{"compound": "amorphous phase of InGaZnO4 (3 K/ps quench)", "system": "O atom (bonded to 1 Ga and 3 Zn; 2.68 Å from the defect) at interstitial H (charge -1; as H on metal; nearest metals Zn at 1.6 Å, Ga at 2.0 Å, Zn at 2.2 Å, Zn at 2.8 Å and Ga at 2.9 Å)", "method": "HSE06 on r2SCAN geometries", "remark": "such values missed their lab check; a learned potential made the glass; usually not the lowest form at this charge", "¹⁷O quadrupolar coupling constant C_Q [MHz]": 2.01}